Au2AgZn in Pm
functional: PBEsol
remark: without LO-TO splitting
highest zone-center phonon: 198 cm⁻¹

trigonal GeSb4Se7 in P-3m1
functional: rVV10
remark: without LO-TO splitting
highest zone-center phonon: 194 cm⁻¹